compound & theory & remark & result \\
\hline
Y0.7Ti0.3O1.65/GaN & r2SCAN with hybrid band edges & a learned potential made the glass; this method failed a lab check: barrier for electrons & barrier height for electrons going from the semiconductor to the insulator 1.311 eV \\
PtSi in contact with AlGaSb2(110) & r2SCAN with HSE06 band edges & this method failed a lab check: a barrier's change between two contacts on one III–V crystal; this method failed a lab check: a barrier's change between two nitrides or other such compounds on Si or Ge & electron barrier height 0.43 eV; hole barrier height 0.42 eV \\
P63mc BeO(10-10)/P6322 BaAl2O4(0001) heterojunction & r2SCAN+rVV10 with HSE06 band edges & - & barrier height for holes going from the film to the substrate 0.00 eV; barrier height for electrons going from the substrate to the film 3.96 eV \\
NaTaO3/KNbO3 on KTaO3(001) & a dielectric-dependent hybrid with spin–orbit coupling & this method failed a lab check: barrier for electrons & barrier height for electrons going from the first layer to the second layer -0.990 eV \\